Simulation summary

Al2InGaO6 [P-6m2] (on the lattice of Sc2InGaO6) was studied in PBE, where its theoretical smallest valence-to-conduction band gap at the same k-point equals 1.314 eV.